DFT results

When C5H4N2O3Se2 (space group P-1, no. 2) is calculated with optB88-vdW (remark: doubtful), the directionally averaged hole effective mass (harmonic mean) is 2.526 m₀. We ran DFT (LDA) on LiO2Cl (space group Cmcm, no. 63) (remark: doubtful: it relaxed to a cell whose proportions differ from the given one's by over 8%) and found that its directionally averaged hole effective mass (harmonic mean) is 7.180 m₀, its modulus of rigidity (Hill average) is 18.92 GPa, its Young's modulus (Voigt–Reuss–Hill average) is 49.73 GPa, its Voigt-Reuss-Hill Poisson ratio ν_VRH is 0.314, its polycrystalline longitudinal elastic wave velocity vl is 5.204 km/s and its polycrystalline shear wave velocity is 2.708 km/s. When Li2N2C2SO (space group Pm, no. 6) is calculated with r²SCAN+D3(BJ) (remark: doubtful), the directionally averaged hole effective mass (harmonic mean) is 1.017 m₀. When C5N4 (space group R3c, no. 161) is calculated with PBEsol+D3(BJ) (remark: doubtful), the directionally averaged hole effective mass (harmonic mean) is 3.475 m₀. When C11H20N2Te3 (space group P1, no. 1) is calculated with rVV10 (remark: doubtful), the directionally averaged hole effective mass (harmonic mean) is 2.780 m₀. We ran rev-vdW-DF2 on C8H4I2O2 (space group C2/c, no. 15) (remark: doubtful) and found that its directionally averaged hole effective mass (harmonic mean) is 4.660 m₀. We ran DFT (LDA) on Pb2HgZn2Te5 (space group R3m, no. 160) and found that its directionally averaged hole effective mass (harmonic mean) is 0.492 m₀. When RbNiO6I (space group P312) (at 4.5 GPa) is calculated with DFT-PBEsol (remark: doubtful), the directionally averaged hole effective mass (harmonic mean) is 3.691 m₀. When C8H8Br4 (space group P21/c, no. 14) (under biaxial strain of +2.25% in the (001) plane, other dimensions fixed) is calculated with rVV10, the directionally averaged hole effective mass (harmonic mean) is 1.581 m₀, the energy relative to the unstrained structure is 1.240 meV/atom and the mean in-plane normal stress in the tension-positive convention is 0.654 GPa. When CaFeAs2O6 (space group R3) is calculated with DFT-r2SCAN, the directionally averaged hole effective mass (harmonic mean) is 3.269 m₀, the largest single-site spin moment (m_max) is 4.074 μB and the median optical transition energy is 4.777 eV. We ran DFT-r2SCAN on GaVO4 (space group Cmcm, no. 63) (at the lattice parameters of AlVO4) and found that its directionally averaged hole effective mass (harmonic mean) is 1.414 m₀. When rhombohedral BN is calculated with AK13, the directionally averaged hole effective mass (harmonic mean) is 1.093 m₀. We ran DFT-r2SCAN on CN (space group Pnnm) (at 16 GPa) and found that its directionally averaged hole effective mass (harmonic mean) is 0.661 m₀. We ran DFT-PBEsol on YF3 (space group Pmmn, no. 59) (remark: doubtful) and found that its directionally averaged hole effective mass (harmonic mean) is 1.789 m₀. When KLiCrO4 (space group I-4) (-1% biaxial strain in the (001) plane) is calculated with MGGAC (remark: doubtful), the directionally averaged hole effective mass (harmonic mean) is 5.732 m₀. We ran rVV10 on CHP5O3 (space group Cc, no. 9) (remark: doubtful) and found that its directionally averaged hole effective mass (harmonic mean) is 1.349 m₀. We ran WC on SrPbSn2O6 (space group I-42m, no. 121) (under biaxial strain of +3% in the (100) plane, other dimensions fixed) and found that its directionally averaged hole effective mass (harmonic mean) is 1.393 m₀. When SnGeSe2 (space group Pmn21) (+1% uniaxial strain along [100]) is calculated with rev-vdW-DF2, the directionally averaged hole effective mass (harmonic mean) is 0.224 m₀, the energy relative to the unstrained structure is 0.371 meV/atom and the uniaxial stress (+ tensile, − compressive) is 0.486 GPa. We ran DFT-PBEsol on BaPbHgO2Cl2 (space group Cm, no. 8) (remark: doubtful: two programs disagree under PBEsol) and found that its directionally averaged hole effective mass (harmonic mean) is 2.271 m₀. When PbCdTe2 (space group R3m, no. 160) is calculated with DFT-PBEsol, the directionally averaged hole effective mass (harmonic mean) is 0.446 m₀. When C56H62Sn2 (space group P-1) is calculated with r²SCAN+D3(BJ), the directionally averaged hole effective mass (harmonic mean) is 0.844 m₀. When CsIn4I5 (space group R-3m) is calculated with DFT-r2SCAN, the directionally averaged hole effective mass (harmonic mean) is 0.574 m₀, the modulus of rigidity (Hill average) is 5.43 GPa, the Young's modulus (Voigt–Reuss–Hill average) is 14.47 GPa, the stiffness matrix element C11 is 21.38 GPa and the stiffness matrix element C12 is 8.49 GPa. When Hf2Ti2SnS10 (space group C2/m, no. 12) (under biaxial strain of +2.4% in the (100) plane, other dimensions fixed) is calculated with r²SCAN+D3(BJ), the directionally averaged hole effective mass (harmonic mean) is 0.802 m₀, the energy relative to the unstrained structure is 8.866 meV/atom and the mean in-plane normal stress in the tension-positive convention is 2.831 GPa. When SeS (space group P1) is calculated with DFT (LDA) (remark: doubtful), the directionally averaged hole effective mass (harmonic mean) is 0.753 m₀. When Sr3AsClBr2 (space group P4/mmm) (+0.5% biaxial strain in the (001) plane) is calculated with DFT-r2SCAN, the directionally averaged hole effective mass (harmonic mean) is 0.422 m₀, the energy relative to the unstrained structure is 0.357 meV/atom and the mean in-plane normal stress in the tension-positive convention is 0.438 GPa. We ran PBEsol+U+SOC on CuAl3P2S2 (space group P-4m2) and found that its directionally averaged hole effective mass (harmonic mean) is 0.452 m₀, its modulus of rigidity (Hill average) is 39.16 GPa, its Young's modulus (Voigt–Reuss–Hill average) is 101.8 GPa, its stiffness matrix element C11 is 151.4 GPa and its stiffness matrix element C12 is 39.78 GPa. When LiTiRhGe (space group F-43m, no. 216) is calculated with DFT-r2SCAN (remark: doubtful), the directionally averaged hole effective mass (harmonic mean) is 0.878 m₀. We ran mBJ on YScCu2O4 (space group P-3m1, no. 164) (under biaxial strain of -2.4% in the (0001) plane) (remark: doubtful) and found that its directionally averaged hole effective mass (harmonic mean) is 4.638 m₀. When SrMoO4 (space group I4/mcm, no. 140) is calculated with vdW-DF (remark: doubtful), the directionally averaged hole effective mass (harmonic mean) is 1.733 m₀. We ran r²SCAN+D3(BJ) on C3H3BrN2O3 (space group P21/m) (-1% biaxial strain in the (001) plane) (remark: doubtful) and found that its directionally averaged hole effective mass (harmonic mean) is 2.728 m₀. We ran rVV10 on C7H9NO2S (space group P1) (+0.75% biaxial strain in the (100) plane) (remark: doubtful: the cell isn't fully relaxed) and found that its directionally averaged hole effective mass (harmonic mean) is 3.360 m₀, its energy relative to the unstrained structure is 0.043 meV/atom and its mean in-plane normal stress in the tension-positive convention is 0.137 GPa. When Au3VS3Te (space group R3m, no. 160) is calculated with OFR2, the directionally averaged hole effective mass (harmonic mean) is 0.426 m₀.